| compound | space group | method | average volume per atom [Å3/atom] |
|---|---|---|---|
| Sc2NiIn | P4/mmm | HSE06 | 19.1 |
| BaMgGa3 | I-4m2 | r²SCAN | 23.7 |